Calculations on the first transition state in the aqueous oxidation of the Si-Si bond of SiH2(SiH3)-SiH3 (a cluster model of silicon) by H2O2 with NH3 (3 further explicit waters, etchant at 1 mol/L, its parts already together, multistep oxidation; at this point: Si-O forms and H transfer) with ωB97M-V/SMD//B3LYP-D4 yield a Si-Si WBO (bond to leaving group) of 0.99, an IAO charge on the central Si atom of 0.28 e, an IAO partial charge of the leaving silicon atom of 0.39 e and a bond order (Wiberg) of the nascent Si–O bond of 0.16.
With ωB97M-V/SMD//B3LYP-D4, we obtain for the intermediate in the aqueous cleavage of the Si-Si bond of Si(SiH3)F2-SiH3 (a cluster model of silicon) by H3PO4 (3 further explicit waters, etchant at 1 mol/L, associative path; at this point: adduct) a Si-Si WBO (bond to leaving group) of 0.93, an IAO charge on the central Si atom of 1.11 e, an IAO partial charge of the leaving silicon atom of 0.33 e and a Si-O WBO (newly formed bond) of 0.61.
Calculations on the second transition state in the aqueous cleavage of the Si-Si bond of SiH2(OH)-SiH(SiH3)2 (a cluster model of silicon) by HF2⁻ (3 further explicit waters, etchant at 1 mol/L, associative path; at this point: Si-Si breaks) with ωB97M-V/SMD//B3LYP-D4 yield a Si-Si WBO (bond to leaving group) of 0.25, an IAO charge on the central Si atom of 1.36 e and an IAO partial charge of the leaving silicon atom of -0.40 e.
With ωB97M-V/SMD//B3LYP-D4, we obtain for the second transition state in the aqueous cleavage of the Si-Si bond of SiH2(SiH3)-SiH3 (a cluster model of silicon) by NH2O⁻ (3 further explicit waters, etchant at 1 mol/L, associative path; at this point: Si-Si breaks) a Si-Si WBO (bond to leaving group) of 0.05, an IAO charge on the central Si atom of 0.80 e and an IAO partial charge of the leaving silicon atom of -0.29 e.
With ωB97M-V/SMD//B3LYP-D4, we obtain for the first transition state in the aqueous cleavage of the Si-Si bond of SiH(OSiH3)2-SiH3 (a cluster model of silicon's native oxide) by water (3 further explicit waters, in pure water, associative path; at this point: Si-O forms and 2 H transfers) a Si-Si WBO (bond to leaving group) of 0.90, an IAO charge on the central Si atom of 1.22 e, an IAO partial charge of the leaving silicon atom of 0.29 e and a bond order (Wiberg) of the nascent Si–O bond of 0.51.
With ωB97M-V/SMD//B3LYP-D4, we obtain for the second transition state in the aqueous oxidation of the Si-Si bond of SiH2(OH)-Si(OH)3 (a cluster model of silicon) by HO2⁻ (3 further explicit waters, etchant at 1 mol/L, multistep oxidation; at this point: Si-O forms, Si-Si breaks, O-O breaks and H transfer) a Si-Si WBO (bond to leaving group) of 0.70, an IAO charge on the central Si atom of 0.91 e and an IAO partial charge of the leaving silicon atom of 1.46 e.
With ωB97M-V/SMD//B3LYP-D4, we obtain for the second transition state in the aqueous cleavage of the Si-Si bond of Si(SiH3)3-SiH3 (a cluster model of silicon) by HF2⁻ (3 further explicit waters, etchant at 1 mol/L, associative path; at this point: Si-Si breaks and H transfer) a Si-Si WBO (bond to leaving group) of 0.14, an IAO charge on the central Si atom of 0.46 e and an IAO partial charge of the leaving silicon atom of -0.10 e.
Calculations on the first intermediate in the aqueous cleavage of the Si-Si bond of SiH2-SiH2 in the ring SiH2(SiH2)4 (a cluster model of amorphous silicon) by F⁻ (3 further explicit waters, etchant at 1 mol/L, associative path; at this point: adduct) with ωB97M-V/SMD//B3LYP-D4 yield a Si-Si WBO (bond to leaving group) of 0.98, an IAO charge on the central Si atom of 0.39 e, an IAO partial charge of the leaving silicon atom of 0.20 e and a Si-F WBO (newly formed bond) of 0.22.
Calculations on the intermediate in the aqueous oxidation of the Si-Si bond of SiH2(OH)-Si(SiH3)2GeH3 (a cluster model of SiGe) by HO2⁻ (3 further explicit waters, etchant at 1 mol/L, multistep oxidation; at this point: adduct) with ωB97M-V/SMD//B3LYP-D4 yield a Si-Si WBO (bond to leaving group) of 0.83, an IAO charge on the central Si atom of 0.95 e and an IAO partial charge of the leaving silicon atom of -0.20 e.
With ωB97M-V/SMD//B3LYP-D4, we obtain for the second transition state in the aqueous oxidation of the Si-Si bond of SiH(SiH3)(OH)-SiH3 (a cluster model of silicon) by peracetic acid (3 further explicit waters, etchant at 1 mol/L, multistep oxidation; at this point: Si-O forms, Si-Si breaks and O-O breaks) a Si-Si WBO (bond to leaving group) of 0.78, an IAO charge on the central Si atom of 0.84 e and an IAO partial charge of the leaving silicon atom of 0.33 e.
Calculations on the first transition state in the aqueous cleavage of the Si-Si bond of Si(SiH3)2(OH)-SiH3 (a cluster model of silicon) by HF2⁻ (1 further explicit water, etchant at 1 mol/L, associative path; at this point: Si-F forms) with ωB97M-V/SMD//B3LYP-D4 yield a Si-Si WBO (bond to leaving group) of 0.94, an IAO charge on the central Si atom of 0.67 e, an IAO partial charge of the leaving silicon atom of 0.33 e and a bond order (Wiberg) of the nascent Si–F bond of 0.20.
Calculations on the intermediate in the aqueous cleavage of the Si-Si bond of SiH2(OH)-SiH2CH3 (a cluster model of carbon-doped silicon) by OH⁻ (3 further explicit waters, etchant at 1 mol/L, associative path; at this point: adduct) with ωB97M-V/SMD//B3LYP-D4 yield a Si-Si WBO (bond to leaving group) of 0.92, an IAO charge on the central Si atom of 0.87 e and an IAO partial charge of the leaving silicon atom of 0.51 e.